Compound, Symmetry, Case, Theory, Remark, Result
rhombohedral FeNiMn₂O₆, R3, on the lattice of FeNiTi2O6, LDA+U, -, maximum atom-resolved spin moment 3.595 Bohr magnetons
tetragonal MoRu₈, I4/mmm, -, DFT-PBEsol, -, B_0 333 GPa
monoclinic C₂H₄O₂SSe, Pc, at 4.5 GPa, HSE06+D3(BJ), -, CBM effective mass 0.82 mₑ
cubic Fe₂MnPd, Fm-3m, -, DFT (LDA), -, "near-Fermi-level density of states (DOS, window half-width ≈ 0.2 eV) 1.500 states/eV per atom; average band velocity magnitude at E_F 1.790 10⁵ m/s; spin polarization near the Fermi level -16.18 %; maximum atom-resolved spin moment 2.715 Bohr magnetons"
hexagonal Zr₂Sn, P6₃/mmc, -, DFT-HSE06, -, "near-Fermi-level density of states (DOS, window half-width ≈ 0.2 eV) 0.224 states/eV per atom"
rhombohedral HgAg₄As₂, R-3m, -, vdW-DF-cx, doubtful: it includes the strain energy of another functional's geometry, formation energy per atom 0.1 eV per atom
trigonal MgCdHg₂Se₄, P3m1, P3m1 order with 20% unlike pairs, PET-OMat-S (machine-learned potential), -, volume per atom 30 Å3/atom
cubic Ba₃BiO, Pm-3m, +2% biaxial strain in the (111) plane, SCAN, -, "near-Fermi-level density of states (DOS, window half-width ≈ 0.2 eV) 0.534 states/eV per atom"
CrB-type MnB, -, -0.8% biaxial strain in the (010) plane, DFT-r2SCAN, -, "near-Fermi-level density of states (DOS, window half-width ≈ 0.2 eV) 0.303 states/eV per atom; average band velocity magnitude at E_F 3.564 10⁵ m/s; spin polarization near the Fermi level 4.80 %; maximum atom-resolved spin moment 2.172 Bohr magnetons"
monoclinic Mg₂Pb₅S₅Se₂, Cm, "-3% uniaxial strain along [010], other dimensions held", DFT-PBEsol, -, "E(ε) − E(0) 7.149 meV per atom; uniaxial stress (+ tensile, − compressive) -3.131 GPa"
RhAgF6, R-3, -, TM, -, "near-Fermi-level density of states (DOS, window half-width ≈ 0.2 eV) 0.537 states/eV per atom; spin polarization near the Fermi level -92.20 %; maximum atom-resolved spin moment 0.798 Bohr magnetons"
AgF2H, R-3m, "+2% biaxial strain in the (0001) plane, other dimensions held", DFT (LDA), -, CBM effective mass 0.55 mₑ
trigonal Zn₆N, P-31m, -, MACE-MPA-0 (machine-learned potential), -, volume per atom 14 Å3/atom
monoclinic C₂N₄O₄S₃, C2/c, -, HSE06+D3(BJ), -, "theoretical direct gap E_g,dir 2.640 eV"
ScTiHf2Pd12, I4/mmm, -1.5% uniaxial strain along [100], DFT-PBEsol, -, volume per atom 15 Å3/atom
rhombohedral Cd₄Sn₃Se₂Te₅, R3m, -, PET-OMat-S (machine-learned potential), -, formation energy per atom -0.3 eV per atom
MnCoAl2, P4/mmm, -, DFT-HSE06, -, "near-Fermi-level density of states (DOS, window half-width ≈ 0.2 eV) 0.278 states/eV per atom; spin polarization near the Fermi level -27.42 %; maximum atom-resolved spin moment 3.744 Bohr magnetons"
tetragonal TaCo₄Al₃, P4/mmm, -, MACE-MPA-0 (machine-learned potential), -, volume per atom 12 Å3/atom
tetragonal Co₄AgIr, P4/mmm, -, SCAN, -, total magnetic moment per atom 1.3 μ_B/atom
monoclinic Ag₂CdSiSe₂Te₂, Pc, -, DFT-r2SCAN, -, hole effective mass (harmonic mean over directions) 0.308 mₑ; total-energy difference E − E(ordered Fmm2) -7.605 meV per atom
rhombohedral Pd₆Te₅S, R32, -, DFT-r2SCAN, -, volume per atom 21 Å3/atom
Cd7S3SeTe3, R3m, -, DFT-PBEsol, -, theoretical VBM–CBM gap 0.0 eV
SrVCoP2, I-4m2, -, DFT-PBEsol, -, "near-Fermi-level density of states (DOS, window half-width ≈ 0.2 eV) 0.845 states/eV per atom; spin polarization near the Fermi level 25.50 %; maximum atom-resolved spin moment 0.411 Bohr magnetons; spin-orbit-induced magnetic anisotropy energy (positive for an easy axis) 0.002 meV per atom; magnetocrystalline anisotropy energy per unit volume (positive values favor an easy axis) 0.021 MJ/m³; orbital moment of the most magnetic element 0.002 Bohr magnetons"
tetragonal Mn₂IrRh₂PtAl₂, P-4m2, P-4m2 order with 33% unlike pairs, r²SCAN+rVV10, -, "near-Fermi-level density of states (DOS, window half-width ≈ 0.4 eV) 0.223 states/eV per atom; spin polarization near the Fermi level 54.14 %; maximum atom-resolved spin moment 3.900 Bohr magnetons; energy relative to the P-4m2 ordering with 100% unlike pairs 16.17 meV per atom"
trigonal Sn₂MoSe₂Te₄, P3m1, -, r²SCAN+rVV10, -, "near-Fermi-level density of states (DOS, window half-width ≈ 0.2 eV) 0.366 states/eV per atom"
orthorhombic TlVF₈, Amm2, +1% uniaxial strain along [001], DFT-HSE06, -, lattice parameter a 7.023 Å; unit cell dimension b 6.209 Å; cell parameter along the c axis 6.275 Å; calculated density 4.944 g/cm³; mean nearest-neighbour distance 1.900 Å; smallest first-neighbour distance of vanadium 1.703 Å
triclinic AgAu₃O₄, P-1, P-1 order with 46% unlike pairs, DFT-PBEsol, -, formation energy per atom -0.1 eV per atom
MoRh6Ga, P4/mmm, +2.4% uniaxial strain along [100], BEEF-vdW, -, "near-Fermi-level density of states (DOS, window half-width ≈ 0.2 eV) 0.692 states/eV per atom"
hexagonal Hf₄GaC₃, P6₃/mmc, -, OFR2, -, theoretical VBM–CBM gap 0.0 eV
ScMn2P2, I4/mmm, -, PBEsol+DMFT, -, maximum long-time d-shell magnetic moment in the paramagnetic phase 0.610 Bohr magnetons; largest instantaneous d-shell magnetic moment 1.944 Bohr magnetons; quasiparticle mass renormalisation 1.658
Ta2Au9Ni, P4/mmm, -, SevenNet-0 (machine-learned potential), -, formation energy per atom 0.0 eV per atom
tetragonal CaTaN₂, I4₁/amd, -, PET-OMAD-S (machine-learned potential), without LO-TO splitting, highest phonon wavenumber at q = 0 (without LO–TO splitting) 605 cm⁻¹